ScPtF7 (P21/c, #14); DFT (r2SCAN); zz component of the Sc electric-field-gradient tensor in its principal axis system -2.53 ×10²¹ V/m²; quadrupole asymmetry parameter for scandium 0.72; modulus of the scandium nuclear quadrupole coupling e²Qq/h 13.5 MHz; highest NQR transition frequency for Sc 2.73 MHz